amorphous HfO2 surface with an OH density of 6.7 nm⁻², reaction O-H* + MoCp2H2 → O-MoH(C5H5)2* + H2 (MoCp2H2 = bis(cyclopentadienyl)dihydridomolybdenum), surface cell area 1.19 nm², p = 10 Pa | transition-state theory on rev-vdW-DF2//r2SCAN+rVV10 (remark: this method missed its lab check on sticking probabilities; one patch of a glass that a learned potential made; with estimated vibrations) | Arrhenius activation energy for reaction from the adsorbed state (250 °C): 1.96 eV | log10 of the rate constant from the adsorbed state in s⁻¹ at 250 °C: -5.4 | log10 of the reverse rate constant in s⁻¹ at 250 °C: 3.4 | log10 of the reaction probability at 250 °C: -13.3